GGA-PBEsol gives Li substituting for Nb in Nb3Se4 (space group P63/m) (1 in 12) a substitution energy of 0.3 eV.